Computed values

Formula & Space group & Method & Conduction-band effective mass [m0] \\
\hline
CaZn₂F₆ & C2/m & DFT-r2SCAN & 0.56 \\
CuMgFeF₆ & P4₂nm & r²SCAN+U & 5.60 \\
C14H10CuN2O8 & P-1 & r²SCAN+rVV10 & 7.50 \\
C₂₁H₁₄O₂S & P2₁ & r²SCAN+rVV10 & 18.00 \\
C₆H₁₇Cl₂N₃O₅Pt & P1̄ & r²SCAN+rVV10 & 23.00 \\
Na₃AsBr₆ & P2₁/c & r²SCAN+rVV10 & 1.30 \\
C₁₂H₁₉Ga & P1̄ & r²SCAN+rVV10 & 7.40 \\
Li3Cr3TiO8 & R-3m & r²SCAN+U & 3.70 \\
HfGe₂O₆ & C2/c & DFT-r2SCAN & 0.56 \\
RbGaGeSe₃ & Cmcm & r²SCAN+rVV10 & 0.19 \\
Ag₂HgGeO₄ & Fmm2 & HSE06 + SOC & 0.26 \\
Ti3O4 & Fmm2 & r²SCAN+U & 0.66 \\